DFT results

Hf-Ga compound HfGa₅ (space group Cmmm) by r2SCAN (remark: without LO-TO splitting) → top zone-centre optical mode 215 1/cm
SrAl₂Te₄ (strontium aluminum telluride) (space group P4/nbm), ε_biax = -2% in the (110) plane by PBEsol (remark: without LO-TO splitting) → top zone-centre optical mode 367 1/cm
InGa₃P₃As (space group R3m) by PET-OMat-S (machine-learned potential) (remark: without LO-TO splitting) → top zone-centre optical mode 350 1/cm
antiperovskite Co₃InN, same cell size and shape as Co₃PdN by BEEF-vdW (remark: without LO-TO splitting) → top zone-centre optical mode 535 1/cm
SrCo₂As₂ (strontium cobalt arsenide) (space group I4/mmm) by r2SCAN (remark: without LO-TO splitting) → top zone-centre optical mode 277 1/cm
L12 TiNi₃ (space group Pm3̄m) by LDA (remark: without LO-TO splitting) → top zone-centre optical mode 288 1/cm
LaCoP (lanthanum cobalt phosphide) (space group I4₁md) by PBEsol (remark: without LO-TO splitting) → top zone-centre optical mode 324 1/cm
ScZr4Cd (space group Cmmm) by HSE06 (remark: doubtful: it relaxed to a cell whose proportions differ from the given one's by over 8%; without LO-TO splitting) → top zone-centre optical mode 212 1/cm